First-principles data

compound & case & theory & remark & result \\
\hline
C on Ga's site with added H near the interface of Al2O3 on cation-terminated In0.5Ga0.5As(001) & 2.9 Å into the In0.5Ga0.5As from interface 1, the upper cation-terminated (001) face of In0.5Ga0.5As against Al2O3 & TASK & one site in one model; a metastable level in HSE06; the defect moves or rebonds away from this site; the same calculation in HSE06 missed its lab check & transition level above valence band of In0.5Ga0.5As (+2/+1) 0.49 eV \\
an In vacancy near the interface of pseudomorphic In0.5Ga0.5As on InP(001) & 0.8 Å into the InP from interface 1, at a site bonded to 2 As + 2 P & TASK & one site in one model; the same calculation in HSE06 missed its lab check & transition level above valence band of In0.5Ga0.5As (-2/-3) 0.56 eV \\